Computed values

compound	system	theory	remark	base-10 logarithm of the per-site net rate in s⁻¹ at 250 °C, assuming no competing reactions	base-10 logarithm of the per-site net rate in s⁻¹ at 400 °C, assuming no competing reactions	base-10 logarithm of the per-site net rate in s⁻¹ at 550 °C, assuming no competing reactions
non-crystalline SiO₂ with 4.1 surface OH groups per square nanometer	reaction O-H* + MoO2Cl2 → O-MoO2Cl* + HCl at a full inhibitor layer of hexamethyldisilazane (bound by SiMe3(NHSiMe3) + H* → SiC3H9* + SiC3H11N; 2.8 per nm²), less one molecule per cell,, surface cell area 1.45 nm², p = 10 Pa	transition-state theory on r²SCAN+rVV10	not checked against measurements; one patch of a glass that a learned potential made; the slab has a lower form; with estimated vibrations	-2.1	-1.7	-1.4